First-principles data

| compound | case | method | remark | result |
|---|---|---|---|---|
| unsupported 3-cation-layer ZrO2 (-111) slab cleaved from the monoclinic P21/c phase | after adsorption of 4 H2O per 44 Å² on each of the two surfaces | r²SCAN+rVV10 | not checked against measurements; some molecules are loosely bound and turn easily; sensitive to the arrangement of H | average cation–OH bond length for OH coordinated to 2 cations on the lower-vacuum-level face 2.19 Å; average partial charge (Bader) on OH attached to 2 cations on the face where the vacuum level is lower -0.70 e; mean Bader charge of H2O bound to no cations (at the face with the lower vacuum level) -0.01 e; avg. bond length of H2O bound to 1 cation (lower-E_vac face) 2.35 Å; average net Bader charge of H2O with 1 cation neighbor at the lower-vacuum-level surface 0.00 e |
| a free-standing (111) film of 5 cation layers cut from polar orthorhombic (Pca21) HfO2 | polar axis c, at -3% biaxial strain, with 1 × (OH⁻ added on the positive face and H⁺ added on the negative face) per 42 Å² cell | r²SCAN+rVV10 | not checked against measurements | average M–(μ_2-OH) bond length at the P− surface 2.16 Å; mean Bader charge of μ_2-OH on the face at the negative end of the polarization -0.69 e |